DFT results

Crystal; Case; Method; Remark; Segregation energy from its most stable site in bulk Al (negative if bound) (most stable site) [eV]
O at the Σ5 (001) twist grain boundary in fcc Al; 1.25 solute atoms per nm²; DFT-PBEsol; the same calculation in r2SCAN missed its lab check; -0.15